| Compound | Space group | Method | Result |
|---|---|---|---|
| Mg5RhAg | P4/mmm, no. 123 | r²SCAN | interband ε2 (3 eV) 8.0; interband ε2 (5 eV) 2.2 |
| BaPtGa2 | Cmcm | r²SCAN | interband ε2 (0.5 eV) 52; interband ε2 (0.75 eV) 25; interband ε2 (1 eV) 29; interband ε2 (1.25 eV) 30; interband ε2 (1.5 eV) 20; interband ε2 (2 eV) 13 |
| Sr2CaPdPt8 | R-3m, no. 166 | r²SCAN | interband ε2 (0.5 eV) 65; interband ε2 (0.75 eV) 39; interband ε2 (1 eV) 43; interband ε2 (1.25 eV) 31; interband ε2 (1.5 eV) 38; interband ε2 (2 eV) 20 |
| La3Pt2Ga4 | C2/m | r²SCAN | interband ε2 (0.5 eV) 43; interband ε2 (0.75 eV) 37; interband ε2 (1 eV) 39; interband ε2 (1.25 eV) 35; interband ε2 (1.5 eV) 29; interband ε2 (2 eV) 19 |
| La2ScPt3Sn4 | P-4m2, no. 115 | r²SCAN | interband ε2 (0.5 eV) 47; interband ε2 (0.75 eV) 26; interband ε2 (1 eV) 21; interband ε2 (1.25 eV) 20; interband ε2 (1.5 eV) 21; interband ε2 (2 eV) 15 |
| Er3Rh3Ga8 | Immm | r²SCAN | interband ε2 (3 eV) 18; interband ε2 (5 eV) 9.0 |
| Mg3Ag3In2 | Pmmn, no. 59 | r²SCAN | interband ε2 (0.5 eV) 59; interband ε2 (0.75 eV) 44; interband ε2 (1 eV) 46; interband ε2 (1.25 eV) 44; interband ε2 (1.5 eV) 46; interband ε2 (2 eV) 40 |
| Ti5Ga | P-62m, no. 189 | r²SCAN | interband ε2 (0.5 eV) 42; interband ε2 (0.75 eV) 57; interband ε2 (1 eV) 53; interband ε2 (1.25 eV) 42; interband ε2 (1.5 eV) 37; interband ε2 (2 eV) 24 |